First-principles data

## O(2×1)/Mo(110) (θ = 0.50 ML, threefold hollow), reaction N2H4 → NHNH2* + H* (dissociative adsorption), lateral cell area of 1.12 nm²
r2SCAN+rVV10 results
remark: not checked against measurements
adsorption energy before reaction (negative if bound): -1.72 eV
reaction energy (from the separated reactants to the product): -1.85 eV
reaction energy (from the separated reactants to the product, at the best site found): -2.62 eV

## gas-phase oxidative addition CoCp(CO) + SiH2Cl2 → Co(SiH2Cl)CpCl(CO)
r2SCAN-D4//ωB97X-D3(BJ) results
remark: the same calculation in ωB97M-V missed its lab check on activation energies
activation enthalpy at 298 K (from separated reactants, triplet path): 20.6 kJ/mol

## 4H-silicon carbide, vacant Si site, 4H, charge state -1, S = 3/2, hexagonal Si site, approximately C_3v symmetry
PBEsol on HSE06 geometries results
net spin on all the C atoms: 2.76 electrons
net spin on all the Si atoms: 0.24 electrons

## Ti2AlN in P63/mmc, H trapped at a vacancy of Al, H next to 3 Ti
RPBE on rescaled r2SCAN geometries results
remark: not checked against measurements
binding energy of interstitial H to the vacancy (positive if they attract, without zero-point energy): 1.14 eV
binding energy of interstitial H to the vacancy (positive if they attract, with zero-point energy from r2SCAN): 1.13 eV

## low-density non-crystalline InGaZnO4 (mass density 4.75 g/cm³), Ga atom (bonded to 4 O; 3.25 Å from the defect) at an O vacancy holding one H (charge +1; as H on metal; the missing O was bonded to 3 In; nearest metals In at 2.0 Å, In at 2.2 Å, In at 2.3 Å, Ga at 3.2 Å and Zn at 3.6 Å)
r2SCAN meta-GGA results
remark: not checked against measurements; a learned potential made the glass; without the cell's charged background, about 0.2 eV higher per unit of positive charge; with the core hole its sign may differ
initial-state Ga 1s binding-energy shift (relative to its element's mean in the defect-free film): -0.08 eV
initial-state Ga 1s binding-energy shift (relative to the same atom without the defect): 0.05 eV

## freestanding (100)-oriented tetragonal ZrO2 (P42/nmc) thin film with a thickness of 8 cation layers, hkl in the 3.6 × 3.6 × 5.2 Å cell setting, 4 H2O/37 Å² adsorbed on each face
LDA on r2SCAN+rVV10 geometries results
remark: not checked against measurements
energy relative to the bulk monoclinic (P21/c) phase and free H2O at 0 K: -208.0 meV per cation
energy of the crystal that it was cut from relative to the bulk monoclinic (P21/c) phase: 54.7 meV per cation

## electron-impact dissociative attachment of RuO3F gas forming RuO3 and F⁻
B2GP-PLYP-D3(BJ)//ωB97X-D3(BJ) results
remark: not checked against measurements
thermochemical threshold energy at 0 K: -0.95 eV

## Ba2Nb5O9 in P4/mmm, r2SCAN structure
PBEsol + Boltzmann transport with a constant mean free path results
remark: the same calculation in r2SCAN missed its lab check; so anisotropic that a polycrystal's value can lie far from the mean
apparent carrier density from the size of the mean Hall coefficient at 295 K: 1.76 ×10²² cm⁻³
Hall mobility at 295 K per nm of mean free path: 1.25 cm²/(V s)

## first transition state in the aqueous cleavage of the B-F bond of [B(OH)2F-F]⁻ by OH⁻, 3 further explicit waters, etchant at 1 mol/L, dissociative path; at this point: B-F breaks
B3LYP-D4/C-PCM results
remark: continuum solvation is poor at so high a charge
B-F distance (bond to the leaving group): 1.970 Å
magnitude of the imaginary frequency: 256 cm-1

## amorphous In-Ga-Zn-O (In:Ga:Zn = 1:1:2), Ga atom (bonded to 4 O; 3.76 Å from the defect) at an O vacancy (charge 0; the missing O was bonded to 2 In and 2 Zn; nearest metals Zn at 1.7 Å, In at 1.7 Å, In at 2.3 Å, Zn at 3.0 Å and Ga at 3.5 Å)
r2SCAN meta-GGA results
remark: not checked against measurements; a learned potential made the glass; the structure isn't a minimum in HSE06; with the core hole its sign may differ
initial-state Ga 1s binding-energy shift (relative to its element's mean in the defect-free film): -0.47 eV
initial-state Ga 1s binding-energy shift (relative to the same atom without the defect): -0.02 eV

## single Ir adatom at an Bi-substituted B-type step of Ir(111), with every second edge atom replaced by Bi
RPBE results
remark: the same calculation in r2SCAN+rVV10 missed its lab check on barriers; the adatom is metastable, as it's lower once it enters or rearranges the surface; it may sink or react before it hops; the added element's arrangement is assumed
hopping barrier on the upper terrace: 0.300 eV
hopping barrier along the step's foot: 0.951 eV
barrier for descending the step by a hop, from its upper edge: 1.367 eV
Ehrlich-Schwoebel barrier by a hop (descent saddle less terrace saddle): 0.968 eV
barrier for descending the step by exchange, from its upper edge: 0.601 eV
Ehrlich-Schwoebel barrier by exchange (descent saddle less terrace saddle): 0.201 eV

## Co adatom on single-layer 1T-HfS2, unreacted with the surface
DFT (PBEsol) results
remark: the same calculation in r2SCAN+rVV10 missed its lab check
binding energy against the free atom (positive if bound): 4.85 eV

## cubic boron nitride (BN) in F-43m, no. 216, Sb replacing N at the coherent twin interface with (111) twin plane, ortho-twin, in the 0 charge state
HSE06 on r2SCAN geometries results
remark: not checked against measurements
segregation energy (on the site nearest the fault plane, negative if bound): -0.291 eV

## wurtzite GaN in P63mc, Fe on Ga's site next to interstitial H, charge 0, Cs symmetry, atom: the defect's H, with 1 N and 1 Fe as neighbours
r2SCAN meta-GGA results
on-site force constant (stiffest axis, with all other atoms held): 34.9 eV/Å²
on-site force constant (middle axis, with all other atoms held): 2.68 eV/Å²
on-site force constant (softest axis, with all other atoms held): 2.55 eV/Å²
harmonic zero-point energy with H less that with D: 84 meV

## otherwise H-passivated Si(001)-(2×1) surface, band of the rock of CH3 bonded to Ge (2 modes per cell) at the reacting site after the step SiH3CH3(g) → SiH3* + CH3* (at neighbouring atoms of two dimers in one row (bare Ge and bare Ge)), A_cell = 2.4 nm²
DFT (PBEsol) results
remark: the product may have lower forms
harmonic wavenumber (intensity-weighted mean): 761 cm-1

## AlH(CH3)F adsorbed on the Al/Ir-terminated IrAl(110) surface
detailed balance with unit sticking on rev-vdW-DF2 results
remark: this method missed its lab check on binding energies; a bond is so stretched that an adsorbate may be little more than its pieces
log10 of the desorption rate constant in s⁻¹ (200 °C): -15.1
log10 of the desorption rate constant in s⁻¹ (300 °C): -9.5
log10 of the desorption rate constant in s⁻¹ (400 °C): -5.5